Calculated properties

At the PBEsol ΔSCF on r2SCAN+rVV10 geometries level, an O atom (bonded to H and C, and to Zn of the surface; donating an H bond to O) of intact adsorbed MeOH on clean wz-ZnO(10$\bar{1}$0) surface (surface concentration Γ = 0.75 nm⁻²) (remark: not checked against measurements) shows an O 1s core-level shift relative to O bonded to H and C in gas-phase methanol of -1.10 eV.

According to r2SCAN ΔSCF, Y on La's site next to Y on La's site in hexagonal La2O3 (P-3m1) (charge 0, atom: O with 2 Y at 2.24 to 2.33 Å and 2 La at 2.35 Å, 2.2 Å from the defect) (remark: such values missed their lab check) has an O 1s core-level shift relative to the same site in the perfect crystal of 0.02 eV, an O 1s core-level shift with respect to the site-averaged pristine bulk value of 0.15 eV, an initial-state O 1s binding-energy shift with respect to the corresponding site in the pristine crystal of -0.11 eV and a final-state relaxation contribution to the O 1s BE shift from the perfect-lattice value at the same site of 0.13 eV.